Simulation summary

Within HSE06, a Ge dangling bond (backed by three O) with added Br near the interface of GeO2 on Ge(001) (3.6 Å into the amorphous GeO2 from interface 2) (remark: one site in one model; a nearby site is lower; a lower state of another sort isn't counted; the site was built around H, so may be tight; a lower structure may be missing; not checked against measurements) is found to have an energy change on passivation, with atoms exchanged with Br2 molecules and the Fermi level at the centre of the germanium band gap (negative if energy is released) of -1.45 eV and an E(products) − E(reactants) for passivation by HBr yielding 1/2 H2, with εF at germanium midgap of -0.91 eV.